DFT results

crystal & space group & method & mean distance from Co to its 8 nearest neighbours [Å] \\
\hline
Ti$_2$Nb$_2$CoRu$_3$ & Fmmm & DFT (PBEsol) & 2.664 \\